Computed values

| Compound | Symmetry | Case | Method | Remark | Result | observed |
|---|---|---|---|---|---|---|
| orthorhombic Mg2Sn2STe3 | Pmmm, no. 47 | - | DFT (PBEsol) | - | density of states within about 0.2 eV of the Fermi energy 0.102 states/eV per atom | - |
| InTaO2 | R-3m | - | DFT (PBE) | doubtful: it relaxed to a cell whose proportions differ from the given one's by over 8% | density of states within about 0.2 eV of the Fermi energy 0.552 states/eV per atom; average v_F 5.131 10⁵ m/s | - |
| hexagonal EuIn2As2 | P6_3/mmc, no. 194 | +2% [1-100] uniaxial strain, lateral dimensions fixed | DFT (PBEsol) | doubtful | density of states within about 0.2 eV of the Fermi energy 0.265 states/eV per atom; spin polarization around the Fermi energy 83.84 % | - |
| anti-NiAs-type niobium nitride | - | - | revPBE | - | density of states within about 0.2 eV of the Fermi energy 0.203 states/eV per atom; average v_F 4.473 10⁵ m/s | - |
| D019 MoIr3 | - | - | DFT (PBE) | doubtful | density of states within about 0.2 eV of the Fermi energy 0.691 states/eV per atom | - |
| ZrCoAuIn | P4mm | - | DFT-LDA | - | density of states within about 0.2 eV of the Fermi energy 0.624 states/eV per atom; average v_F 3.605 10⁵ m/s | - |
| rhombohedral MoTi2Cr2N5 | R3m, no. 160 | cell parameters taken from ZrTi2Cr2N5 | DFT (PBEsol) | - | density of states within about 0.2 eV of the Fermi energy 0.391 states/eV per atom; spin polarization around the Fermi energy -22.34 %; highest spin magnetic moment among all atomic sites 2.409 Bohr magnetons | - |
| monoclinic Pt3NiGeSi3 | Pm, no. 6 | +2% [100] uniaxial strain, lateral dimensions fixed | DFT (PBEsol) | - | density of states within about 0.2 eV of the Fermi energy 0.281 states/eV per atom; strain energy 4.625 meV per atom; uniaxial tensile stress (negative in compression) 4.974 GPa | - |
| monoclinic LiPd2FeO4 | C2/m, no. 12 | +2% (010) biaxial strain | DFT (PBEsol) | - | density of states within about 0.2 eV of the Fermi energy 0.418 states/eV per atom; spin polarization around the Fermi energy -17.99 %; highest spin magnetic moment among all atomic sites 1.910 Bohr magnetons; strain energy 9.421 meV per atom; mean in-plane stress σ_∥ (positive = tensile) 7.319 GPa | - |
| tetragonal La2Ti2O5Se | P4/mmm, no. 123 | - | DFT (PBEsol) | - | density of states within about 0.2 eV of the Fermi energy 0.365 states/eV per atom | - |
| monoclinic W2MoSi6 | C2/m, no. 12 | (001) plane strained biaxially by -4.5%, remaining dimensions unchanged | DFT (PBE) | - | density of states within about 0.2 eV of the Fermi energy 0.092 states/eV per atom; strain energy 108.8 meV per atom; mean in-plane stress σ_∥ (positive = tensile) -31.46 GPa | - |
| hexagonal Mn2P (dimanganese phosphide) | P-62m, no. 189 | - | DFT (PBEsol) | - | density of states within about 0.2 eV of the Fermi energy 0.901 states/eV per atom; spin polarization around the Fermi energy 52.52 %; highest spin magnetic moment among all atomic sites 2.633 Bohr magnetons | ordered moment 0.02 μB (hexagonal, for Mn, 4.2 K, Mn I site) |